Computed values

We ran rev-vdW-DF2 on the reaction PtF4* → PtF3* + F* on Si-terminated PtSi(011) (axes b < a < c) precovered with 12.7 Pt per nm² (1.58 nm² cell) (remark: the layer has a lower arrangement that the search missed; the surface itself rearranges; counts from the reactant's rearranged layer; the top may be too high, as its layer is in a higher form than the reactant's; the layer is metastable) and found that its Pt-F separation at the saddle point for the dissociating bond is 2.44 angstrom, its transition-state imaginary-mode wavenumber with immobile slab atoms, sign dropped is 125 cm-1, its net adsorbate charge at the transition state from Bader analysis is -1.41 e and its zero-point energy correction to the forward activation energy is -0.02 eV.